First-principles data

We ran r²SCAN on Ga<sub>2</sub>Al<sub>6</sub>N<sub>6</sub>AsP (#8) (+3% uniaxial deformation along [100]) and found that its lattice constant a is 11.01 Å, its b is 6.590 Å, its c lattice constant is 7.958 Å, its density ρ is 3.876 g cm⁻³, its average nearest-neighbor distance is 1.973 Å and its shortest center-to-vertex distance in the P coordination polyhedron is 2.232 Å. We ran vdW-DF-C09 on V<sub>2</sub>IrNi<sub>2</sub>Si<sub>4</sub> (#156) and found that its magnetic moment is 0.2 Bohr magnetons per atom. We ran r²SCAN on Ba<sub>2</sub>TlPCl<sub>2</sub> (#187) ((0001) in-plane biaxial strain of +1.5%) and found that its calculated lowest direct band-gap energy E<sub>dir</sub> is 0.776 eV. When Hf3Pt (Pm-3n) is calculated with GGA-PBEsol, the ΔH<sub>f</sub> is -0.6 eV per atom. When Fe<sub>4</sub>Ga<sub>3</sub>Ge (#146) is calculated with GGA-PBEsol, the magnetic moment is 0.9 Bohr magnetons per atom. When Ga<sub>2</sub>SiSe (#25) is calculated with vdW-DF-cx, the V/N is 24 Å³/atom. We ran r²SCAN on SrCaAu2Si2 (P-3m1) and found that its density ρ is 6.849 g cm⁻³, its average nearest-neighbor distance is 2.733 Å, its lattice constant a is 4.230 Å, its c lattice constant is 9.041 Å and its average distance from the Si site to its 3 nearest neighbors is 2.442 Å. When Hf<sub>3</sub>SSe<sub>3</sub>Te<sub>2</sub> (#156) is calculated with DFT-LDA, the density of states within about 0.2 eV of the Fermi energy is 0.216 states/eV per atom.